First-principles data

1. decomposition of (CH₃)₂NNH₂* into CH₃N(CH₂)NH₂* and H* over Ir(111) with MeCp preadsorbed at 1.9 × 10¹⁴ cm⁻², surface cell area 1.61 nm²: RPBE//rev-vdW-DF2 intrinsic activation energy of the surface step, from the adsorbed reactant 1.11 eV
2. reaction Ru(dmpd)2* → Ru(dmpd)* + dmpd* on Ru(0001) precovered with 5.0 H per nm², 1.59 nm² cell, dmpd: 2,4-dimethylpentadienyl: r2SCAN+rVV10//rev-vdW-DF2 (remark: the same calculation in rev-vdW-DF2 missed its lab check on clean surfaces' barriers; the barrier may be far too high, as the path may not begin at the reactant's lowest pose; the search may have missed a lower arrangement of the layer; DFT didn't follow the whole path; the saddle is mainly another motion than the bond's breaking) intrinsic activation energy of the surface step, from the adsorbed reactant 0.96 eV